Formula, Space group, Case, Theory, Remark, Result, lab value
Mg9In2Al, P4/mmm, "point defect Cd_Mg (site 1 of 4), 1 in 36", MACE-MPA-0 (machine-learned potential), -, ΔE_sub -0.1 eV, -
KBr3 (010) surface, P-1, 12.3 Å film, DFT (LDA), -, surface formation energy 0.1 J/m^2, -
TiMoS3Te, P3m1, "point defect In_Mo (next to 6 S), 1 in 6", DFT (LDA), doubtful: it includes the strain energy of another functional's geometry, ΔE_sub 4.0 eV, -
Ba3InS4Cl, I4/mcm, "neutral In vacancy, 36-atom cell", hybrid DFT (HSE06), -, average outward relaxation of the first-neighbor shell around the defect -0.415 Å; maximum change in position of a host atom 0.822 Å, -
VZn3Pt5, Imm2, -, DFT (r2SCAN), "doubtful: the cells may be in different spin or electronic states, so their differences needn't come from the stated change", formation energy per atom -0.4 eV per atom, -
TaMoS3Te, Imm2, "neutral S vacancy (site 2 of 3), 24-atom cell, from the pure elements", rVV10, -, defect formation enthalpy ΔHf 3.3 eV, -
Fe5Co2Pt2Ni (110) surface, P4mm, 5.7 Å film, DFT (PBEsol), -, magnetic moment per atom 1.9 μB/atom, -
ScZr2Rh4Zn, R-3m, "(11-20) surface, 11.2 Å film", r2SCAN+SOC, -, vacuum work function 4.2 eV, -
Sr4TiCoO8, Cmmm, "point defect N_O (next to 1 Co), 1 in 16", SOGGA, -, total spin moment ms of the cell 3.001 μB; maximum spin magnetic moment on a single atom 0.790 μB, -
hexagonal Y2O3, P-3m1, "point defect P_O (6-fold site), 1 in 18", DFT (PBEsol), -, calculated width of the largest electronic gap close to EF 2.433 eV; calculated gap between the highest occupied and lowest unoccupied levels 0.000 eV, undoped Y2O3 (Ia-3): band gap = 5.6 eV (approximate)
Fe8Si, I4/mmm, -, DFT (PBEsol), doubtful, lowest optical phonon frequency at Γ (imaginary shown as negative) 180.4 1/cm, -
CeAgAs2 (100) surface, P4/nmm, 6.1 Å film, DFT (r2SCAN), -, vacuum work function 3.9 eV, -
BeZnSe2, -, "(010) film, about 8 Å thick ({110} on the underlying cubic axes)", HSE12s, -, VBM depth below vacuum 6.3 eV, -
Cd2HgO3 (11-20) surface, R-3m, 3.4 Å film, DFT (r2SCAN), -, surface formation energy 0.6 J/m^2, -
BaO (10-10) surface, P63/mmc, 3.9 Å film, DFT (r2SCAN), -, VBM depth below vacuum 3.1 eV, BaO (Fm-3m): ionisation energy = 5 eV (photoemission threshold)
LaZnAsN (11-20) surface, P63mc, 10.0 Å film, DFT (PBEsol), -, mean density of states in a window of roughly ±0.2 eV centred on EF 0.738 states/eV per atom, -
Ba2CaO3, Immm, -, hybrid DFT (HSE06), -, calculated energy band gap 3.4 eV, -
MoCo2, -, "(001) film, about 8 Å thick ({0001} on the underlying hexagonal axes), with Ru for the outermost Co", DFT (PBEsol), -, mean nearest-neighbour distance 2.496 Å; thickness t measured between outermost atomic centres 6.590 Å; shortest interatomic distance between a substituted site and the remainder of the film 2.536 Å, -
NbMo5 (010) surface, C2/m, 6.7 Å film, DFT (PBEsol), doubtful, mean density of states in a window of roughly ±0.2 eV centred on EF 0.978 states/eV per atom, -
Cs3H2F, Immm, "point defect Ba_Cs (site 2 of 2), 1 in 27", DFT (r2SCAN), doubtful, ΔE_sub 0.1 eV, -
graphite (C), P63/mmc, -, DFT (LDA), -, spectral reflectance at 589 nm 28.46 %; refractive index at 589 nm 2.633; extinction coefficient at 589 nm 1.234; refractive index at 193 nm 0.895, "refractive index = 2.52 (graphite, at 550 nm, ellipsometry)"
Ti3Nb3Ge4, Amm2, "point defect Va_Ge^0 (site 2 of 3), 40-atom cell", EV93, -, mean density of states in a window of roughly ±0.4 eV centred on EF 0.535 states/eV per atom, -
VMo3Ga2C2, P3m1, "point defect C_Ga^0 (next to 6 Ga and 6 Mo), 32-atom cell", hybrid DFT (HSE06), -, mean density of states in a window of roughly ±0.4 eV centred on EF 0.412 states/eV per atom, -
ScHfIrCo, F-43m, "neutral Co-on-Sc antisite, 32-atom cell", DFT (r2SCAN), -, mean density of states in a window of roughly ±0.4 eV centred on EF 0.339 states/eV per atom; spin polarization ratio near the Fermi energy 57.47 %; total spin moment ms of the cell 10.24 μB; maximum spin magnetic moment on a single atom 2.216 μB, -
In5AlAs6 (10-10) surface, P31m, 19.1 Å film, DFT (LDA), -, conduction band minimum below the vacuum level 4.6 eV, -
Fe3Ir, Fm-3m, "point defect Al_Fe (next to 8 Fe), 1 in 24", PBEsol+DMFT, -, maximum long-time d-shell magnetic moment in the paramagnetic phase 2.429 μB; maximum short-time (τ = 0) d-shell moment 2.699 μB, -
Ba2Mg2SiGe, Pmc21, -, DFT (LDA), -, formation energy per atom -0.5 eV per atom, -
MgMoN2, P63/mmc, "point defect Ru_Mg, 1 in 8", hybrid DFT (HSE06), -, calculated width of the largest electronic gap close to EF 1.306 eV; calculated gap between the highest occupied and lowest unoccupied levels 1.306 eV, -
Ir6Zn5Ge (010) surface, Cmmm, 12.7 Å film, hybrid DFT (HSE06), -, mean density of states in a window of roughly ±0.2 eV centred on EF 0.295 states/eV per atom, -
Co2AuS4, I41/amd, -, DFT (LDA), -, mean density of states in a window of roughly ±0.4 eV centred on EF 0.491 states/eV per atom, -
Mg3Y3PtSi2 (10-10) surface, P-62m, 12.4 Å film, HISS+SOC, -, vacuum work function 2.9 eV, -
SnAt2, P63mc, -, hybrid DFT (HSE06), -, calculated min. direct gap 1.546 eV; hole eff. mass (directional harmonic avg.) 0.467 m_e, -